Simulation summary

Task: estimate the r²SCAN result for the (10-11) surface plane of Ta4AlC3 MAX phase (C (out of TaC) termination above C, C, Ta, Ta (out of TaC) and Ta and, on the other side, C (out of TaC) termination above C, Ta, Ta (out of TaC) and Ta).
Answer: avg. surface energy γs 3.04 J m⁻² and average isotropic surface stress (positive = tensile) 1.7 N/m